DFT results

We ran HSE06 ΔSCF on r2SCAN+rVV10 geometries on a surface Hf atom (bonded to 6 O, and to Cl of the adsorbate; 1.6 Å below the adsorbate-free surface's top heavy atom; one of 2 alike) beside intact adsorbed AlMeCl2 on (-111)-oriented monoclinic HfO2 after surface hydroxylation (2.3 × 10¹⁴ terminal and 2.3 × 10¹⁴ bridging OH groups/cm²) (θ = 0.76 nm⁻²) (remark: its lab check passed, but had no case like this; a bond of the surface opens; less sure for a transition metal in a compound) and found that its Hf 4f7/2 binding energy shift relative to the substrate peak is 0.18 eV.